Formula	Space group	System	Theory	Surface energy [J/m2]
silver aluminum tin selenide AgAlSnSe4	I-4	(110) surface plane	r²SCAN	0.56
zinc titanium nitride Zn8Ti12N9	P-3	(0001) surface plane	r²SCAN	0.89
praseodymium nickel antimonide Pr2NiSb2	I-42d	(100) surface plane, non-spin-polarized	r2SCAN+rVV10	1.00
lithium thallium selenide LiTlSe2	I-42d	(101) surface plane	r²SCAN	0.40
TiNbMoN3	R3	(3-1-21) surface	r²SCAN	3.10
magnesium zinc indium sulfide Mg11Zn4InS16	I4/mmm	(310) surface plane	r²SCAN	0.53
barium magnesium nitride BaMg2N2	P-3m1	(10-10) surface plane	r2SCAN+rVV10	0.96
Ir3InTe2S3	P2_12_12_1	(011) surface plane	r2SCAN+rVV10	1.15